bcc strontium by HSE -> near-Fermi-level density of states (DOS, window half-width ≈ 0.2 eV) 1.483 states/eV per atom, Fermi velocity averaged over the Fermi surface 3.531 10⁵ m/s
orthorhombic lanthanum palladium indium silicide LaPdIn2Si [Imm2, no. 44] by WC -> near-Fermi-level density of states (DOS, window half-width ≈ 0.2 eV) 0.266 states/eV per atom
Mo3Ir2Cu3 [Amm2] by HSE -> near-Fermi-level density of states (DOS, window half-width ≈ 0.2 eV) 0.680 states/eV per atom
SnGe5C2 [Cmm2], at 2 GPa by GGA-PBEsol (remark: doubtful: the cell's symmetry or starting geometry may have kept it from a lower structure) -> near-Fermi-level density of states (DOS, window half-width ≈ 0.2 eV) 0.210 states/eV per atom
orthorhombic tantalum vanadium silicide TaVSi [Imma, no. 74] by r²SCAN -> near-Fermi-level density of states (DOS, window half-width ≈ 0.2 eV) 0.636 states/eV per atom, directionally averaged bare plasma frequency 3.434 eV, directionally averaged resistivity–mean free path product 14.38 10⁻¹⁶ Ω m²
tetragonal V2Sn intermetallic [I4/mmm, no. 139], at 3 GPa by r²SCAN -> near-Fermi-level density of states (DOS, window half-width ≈ 0.2 eV) 0.630 states/eV per atom, Fermi velocity averaged over the Fermi surface 3.399 10⁵ m/s
tetragonal ScLa2Ga3 intermetallic [P4/mmm, no. 123] by PBEsol+SOC -> near-Fermi-level density of states (DOS, window half-width ≈ 0.2 eV) 0.600 states/eV per atom
TlGaPAs [R3m] by LAK -> near-Fermi-level density of states (DOS, window half-width ≈ 0.2 eV) 0.022 states/eV per atom